{"compound": "bare Ir(111) slab", "system": "Ir atom (bonded to 5 C, and to 3 Ir of the surface) of intact adsorbed (1,5-cyclooctadiene)(ethylcyclopentadienyl)iridium, surface coverage 0.63 nm⁻²", "method": "RPBE ΔSCF on r2SCAN+rVV10 geometries", "remark": "its lab check passed, but had no case like this; partly dissociated, with a bond stretched by over 18%; less sure for a transition metal in a compound", "binding energy of the Ir 4f7/2 photoemission line (zero at the Fermi level, calibrated using one measured line) [eV]": 60.77, "binding energy offset of the iridium 4f7/2 photoemission peak from the substrate's own peak [eV]": -0.04}